First-principles data

1. TaNbCr4 (I-4m2): DFT (LDA) DOS within ~0.4 eV of EF 1.131 states/eV per atom
2. VW3N4 (Imm2): DFT-HSE06 DOS within ~0.2 eV of EF 0.422 states/eV per atom
3. IrPdGe (P4/nmm), (100) slab, 7.7 Å thick film: DFT-PBEsol DOS within ~0.2 eV of EF 0.724 states/eV per atom
4. Na3GaI4 (I4/mmm), (100) slab, 16.0 Å thick film: DFT-HSE06 calculated electronic band gap 3.1 eV
5. BiSb3Se6 (P21/m), Cl substitutional on Se (ClSe) (site 4 of 6), 1-in-24 replacement: DFT (LDA) (remark: doubtful: it includes the strain energy of another functional's geometry) substitutional energy -0.6 eV
6. W5Ag, (010) film, about 14 Å thick ({100} on the underlying cubic axes): HSE12s calculated electronic band gap 0.0 eV
7. Ca3LaPd4 (P4/mmm): MS-B86bl DOS within ~0.4 eV of EF 0.364 states/eV per atom
8. HfZr2SSe5 (P3m1), Cl substitutional on Se (ClSe) (site 3 of 5), 1-in-20 replacement: r2SCAN+D3(BJ) substitutional energy -0.3 eV
9. Sc2SbSe (P-6m2), Sn substituting for Sb, 1 in 12: DFT-r2SCAN substitutional energy 1.0 eV
10. CsCuSe (Cmcm): DFT-HSE06 electron band mass 0.39 m0
11. Mg5In (Cmmm), neutral In-on-Mg antisite defect (InMg) (site 3 of 3), 36 atoms/cell: DFT (LDA) DOS within ~0.4 eV of EF 0.405 states/eV per atom
12. InS (R-3m), two-dimensional structure, 3 monolayers: HSE06+D3 ionization potential 6.5 eV
13. Pb2Sn6Se7S (Cm): r2SCAN+rVV10 E_form -0.5 eV atom⁻¹
14. BaLa2O2 (I4/mmm), (101) slab, 8.1 Å thick film: DFT-r2SCAN mean nearest-neighbour distance 2.640 Å, film thickness measured between the outermost atomic centers 6.366 Å, minimum nearest-neighbour distance 2.275 Å
15. ZrIn2Ga (I4/mmm), (100) slab, 8.2 Å thick film: DFT-PBEsol DOS within ~0.2 eV of EF 0.759 states/eV per atom
16. Sc3In3Ga2N8 (P2/m), neutral vacancy on the In sublattice (VIn) (site 2 of 2), pure-element reservoirs, 32-atom supercell: DFT (LDA) (remark: doubtful: it includes the strain energy of another functional's geometry) defect formation enthalpy ΔHf 3.9 eV
17. MnSn2O2Cl2, S substitutional on Cl (SCl) in a sheet, 1-in-10 replacement: DFT-PBEsol (remark: not the ground state; doubtful) E_vac − EF 4.4 eV
18. Cu17In2 (R-3m), Ni substitutional on Cu (NiCu) (14-fold site), 1-in-34 replacement: DFT-r2SCAN unit-cell edge length a 8.281 Å, cell parameter along the c axis 12.38 Å, average distance from the impurity site to the 14 nearest atoms 2.667 Å, relative variation of the volume per atom -0.354 %
19. InAl3P4 (P-4m2): DFT-HSE06 unit-cell edge length a 3.943 Å, cell parameter along the c axis 22.34 Å
20. In4GeS3 (Pmmn), (100) slab, 8.3 Å thick film: DFT (LDA) (remark: doubtful: it includes the strain energy of another functional's geometry) surface formation energy 0.5 J/m2
21. ZnGa4As4S (R3m): MACE-MPA-0 (machine-learned potential) lowest ω_opt(Γ) (< 0 if imaginary) 41.84 cm⁻¹
22. Mg4AgIn5 (P4/mmm), (110) slab, 6.8 Å thick film: DFT (LDA) (remark: doubtful: it includes the strain energy of another functional's geometry) surface formation energy 0.8 J/m2
23. 2H β-GaSe, Pd substitutional on Ga (PdGa), 1-in-16 replacement: r2SCAN+D3(BJ) (remark: doubtful) cell parameter along the c axis 15.87 Å
24. HfSi2C3 (Imm2): HLE16 harmonic mean of the directional hole effective masses 0.894 m0